{"formula": "cubic zinc-blende Zn0.67Mg0.33O with Ga substituted on 8.33% of the cation sites and 4.17% of the cation sites left vacant for charge compensation", "case": "stress-free, one quasi-random Zn26Mg16Ga4O48 cell", "xc": "HSE06 on r2SCAN+rVV10 geometries", "remark": "not checked against measurements", "valence-band maximum relative to that of the wurtzite phase, aligned at the anions [eV]": -0.14, "conduction band edge position relative to the wurtzite conduction band edge, aligned at the anions [eV]": -0.11}
{"formula": "bare ruthenium (0001) substrate", "case": "band of the C-H stretch of CH bonded to two C and N (2 modes per cell) at the reacting site after the step SiH3(NiPr2) → SiH3* + NiPr2*, 1.0 nm² cell", "xc": "r2SCAN+rVV10", "remark": "the product may have lower forms", "average bond length for the stretching mode [Å]": 1.117, "bond-projected interatomic force constant in Cartesian coordinates [eV/Å²]": 21.7}
{"formula": "α-cristobalite SiO2(101) with 4.9 single silanols per nm²", "case": "reaction O-GeCl3* + H2O → O-GeCl2(OH)* + HCl (co-reactant's ligand exchange; following O-H* + GeCl4 → O-GeCl3* + HCl; the grafted Ge is bonded to one O of the surface), 1.63 nm² cell", "xc": "transition-state theory on HSE06-D3(BJ)//r2SCAN+rVV10 with a CCSD(T) cluster correction", "remark": "r2SCAN+rVV10 missed its lab check on barriers", "base-10 logarithm of the forward reaction rate (s⁻¹ per vacant site) for the gaseous reactant at 1 Torr and 100 °C": -4.2, "base-10 logarithm of the forward reaction rate (s⁻¹ per vacant site) for the gaseous reactant at 1 Torr and 200 °C": -3.3, "base-10 logarithm of the forward reaction rate (s⁻¹ per vacant site) for the gaseous reactant at 1 Torr and 300 °C": -2.7, "base-10 logarithm of the forward reaction rate (s⁻¹ per vacant site) for the gaseous reactant at 1 Torr and 400 °C": -2.3, "log10 of the first-order rate constant in s⁻¹ for barrier crossing from the adsorbed state at 100 °C": -2.4, "log10 of the first-order rate constant in s⁻¹ for barrier crossing from the adsorbed state at 200 °C": 0.4}
{"formula": "Sn-alloyed polar Pca2₁ ZrO2 with Sn on 6.25% of cation sites", "case": "(111) film at -2% biaxial strain, one quasi-random Zr30Sn2O64 cell, lowest unconstrained path found for polarization reversal in 32 formula units", "xc": "HSE06 on r2SCAN+rVV10 geometries", "remark": "not checked against measurements", "energy barrier for polarization reversal [meV per formula unit]": 28.0}